Computed values

Crystal	Space group	System	Theory	Remark	Result
Zr₃CoSi₃	C2/m, No. 12	neutral zirconium vacancy defect (10-fold site), 42-atom cell, μ_i = μ_i(pure element)	r2SCAN+SOC	doubtful: it includes the strain energy of another functional's geometry	formation energy 3.80 eV
Ba2LaRuO6	P-1	Sr substituting for La, 1 in 4	r2SCAN+D3(BJ)	not the ground state	net spin moment of the cell 11 μB; largest spin moment on one atom 1.675 μB
Ba₂Pt(112̄0)	R3̄m, No. 166	11.3 Å thick film	PBEsol	-	surface energy 0.56 J/m²
Co4PdNi	Amm2	(110) surface, 4.3 Å film	AM05	-	density of states within about 0.2 eV of the Fermi level 1.257 states/eV per atom; spin polarisation near the Fermi level -76.95 %; largest spin moment on one atom 1.905 μB
Mg₅PdZn₂	Fmmm, No. 69	neutral magnesium vacancy defect (6-fold site), 32-atom cell, μ_i = μ_i(pure element)	r2SCAN	-	formation energy 0.62 eV
Cs2IrCl4Br2	I4/mmm	Bi substituting for Ir, 1 in 4	PBEsol	-	density of states within about 0.4 eV of the Fermi level 0.573 states/eV per atom; spin polarisation near the Fermi level -31.03 %; net spin moment of the cell 3.819 μB; largest spin moment on one atom 0.629 μB
BaPdSiGe₂	I4mm, No. 107	tin incorporated on the germanium sublattice, 1 of 10 replaced	r2SCAN	-	density of states within about 0.4 eV of the Fermi level 0.337 states/eV per atom
Rb2WClBr5	I4mm	-	r2SCAN-L	-	density of states within about 0.4 eV of the Fermi level 0.835 states/eV per atom
La3GaSi	P21/m	-	PBEsol	-	shortest distance between two atoms 2.555 Å
ZrSn₂O₆	P3̄1m, No. 162	neutral tin vacancy defect, periodic cell with 27 atoms	r2SCAN	-	mean outward shift of the defect site's first shell of neighbours -0.013 Å; largest shift of a host atom 0.222 Å
InPS₃	Immm, No. 71	-	HSE06	-	volume 25.9 Å³ per atom
ZrTa₂Pt₂Se₁₀	P3m1, No. 156	neutral tantalum vacancy defect (site 2 of 2), 45-atom cell, μ_i = μ_i(pure element)	r2SCAN+D3(BJ)	-	formation energy 3.16 eV